First-principles data

BrCaCsI2 (Pmmm), biaxially strained by +2% in the (001) plane, cell otherwise fixed
functional: PBEsol
E_strain: 4.051 meV/atom
mean biaxial stress (tension positive): 0.790 GPa

SbSI (Pnma), +1% biaxial strain in the (001) plane
functional: MACE-MPA-0+D3(BJ) (machine-learned potential)
E_strain: 0.802 meV/atom
mean biaxial stress (tension positive): 0.427 GPa

InTe, sheet, +2% biaxial strain in its plane
functional: PBE
E_strain: 4.684 meV/atom
average in-plane stress (tensile positive): 0.956 N/m

GeMgN2 (R3m), under biaxial strain of -2% in the (0001) plane
functional: LDA
E_strain: 10.55 meV/atom
mean biaxial stress (tension positive): -7.524 GPa

ordered In0.5Al0.5P (P-4m2), +2.4% uniaxial deformation along [001], cell otherwise fixed
functional: PET-OMat-S+D3(BJ) (machine-learned potential)
E_strain: 4.360 meV/atom
axial stress under uniaxial loading (tensile positive): 2.538 GPa

ordered Na0.75Li0.25S (P-3m1), under biaxial strain of -2.4% in the (0001) plane
functional: PET-MAD-S 1.6+D3(BJ) (machine-learned potential)
E_strain: 6.757 meV/atom
mean biaxial stress (tension positive): -2.374 GPa

GeMgO5Ti (Amm2), under biaxial strain of +4.5% in the (100) plane
functional: rigid-ion Morse (force field)
E_strain: 45.70 meV/atom
mean biaxial stress (tension positive): 13.26 GPa

tetragonal BaO3Ti (P4mm), under biaxial strain of +1% in the (100) plane
functional: rigid-ion Morse (force field)
remark: doubtful
E_strain: 1.616 meV/atom
mean biaxial stress (tension positive): 1.985 GPa

ZrRuN2 (zirconium ruthenium nitride) (R-3m), +3% uniaxial deformation along [11-20], cell otherwise fixed
functional: optB88-vdW
E_strain: 15.55 meV/atom
axial stress under uniaxial loading (tensile positive): 15.23 GPa

ordered Ge0.5Si0.5O2 (C2), under biaxial strain of -1.6% in the (001) plane
functional: PBE
E_strain: 1.795 meV/atom
mean biaxial stress (tension positive): -1.157 GPa

ideal beta-cristobalite GeO2 (Fd-3m), under biaxial strain of -2% in the (110) plane
functional: rigid-ion Morse (force field)
E_strain: 8.931 meV/atom
mean biaxial stress (tension positive): -3.412 GPa

ordered AlTa0.5Nb0.5O4 (Cm), uniaxial strain ∥ [100]: +2%
functional: PBEsol
E_strain: 2.481 meV/atom
axial stress under uniaxial loading (tensile positive): 3.427 GPa

parkerite-type Bi2Pd3Se2, under biaxial strain of +1% in the (100) plane
functional: PET-OMat-S (machine-learned potential)
E_strain: 1.031 meV/atom
mean biaxial stress (tension positive): 0.702 GPa

KCO2 (Pbam), +4.5% shear strain between [010] and [001]
functional: PET-OMat-S (machine-learned potential)
E_strain: 0.630 meV/atom
shear stress component: 0.312 GPa

Co-Fe-Pt compound Co4FePt3 (I4/mmm), under biaxial strain of +3% in the (001) plane
functional: PBE
remark: doubtful
E_strain: 16.97 meV/atom

Na4TeO5 (P-1), -3.6% biaxial strain in the (100) plane, other dimensions held
functional: PET-OMat-S+D3(BJ) (machine-learned potential)
E_strain: 17.66 meV/atom
mean biaxial stress (tension positive): -7.071 GPa

ordered W0.75Mo0.25O3 (Pmm2), uniaxial strain ∥ [010]: +3%
functional: PBE
remark: doubtful: it includes the strain energy of another functional's geometry
E_strain: 3.569 meV/atom

CsRbZrF6 (cesium rubidium zirconium fluoride) (P-3m1), +1.5% uniaxial deformation along [1-100], cell otherwise fixed
functional: r2SCAN
E_strain: 0.107 meV/atom
axial stress under uniaxial loading (tensile positive): 0.658 GPa

Ga3PAs2 (Cm), -1.2% uniaxial strain along [001]
functional: GFN1-xTB (tight binding)
E_strain: 0.752 meV/atom
axial stress under uniaxial loading (tensile positive): -0.865 GPa

wurtzite GaN (P6_3mc), +1% uniaxial deformation along [11-20], cell otherwise fixed
functional: Stillinger-Weber (force field)
E_strain: 1.260 meV/atom
axial stress under uniaxial loading (tensile positive): 3.538 GPa

ordered Cd0.5Zn0.5O (P3m1), under biaxial strain of -2.25% in the (0001) plane
functional: PBE
E_strain: 7.383 meV/atom
mean biaxial stress (tension positive): -3.584 GPa

Sc5InN6 (scandium indium nitride) (C2/m), biaxially strained by +1% in the (100) plane, cell otherwise fixed
functional: PBEsol
E_strain: 3.353 meV/atom
mean biaxial stress (tension positive): 4.913 GPa

ZrPtSe4 (P2/m), -1.5% uniaxial strain along [100]
functional: PBE+D3(BJ)
E_strain: 0.648 meV/atom
axial stress under uniaxial loading (tensile positive): -0.598 GPa

ordered In0.5Ga0.5As0.5Sb0.5 (Pmm2), under biaxial strain of +1.5% in the (010) plane
functional: PET-OMat-S (machine-learned potential)
E_strain: 3.768 meV/atom
mean biaxial stress (tension positive): 1.333 GPa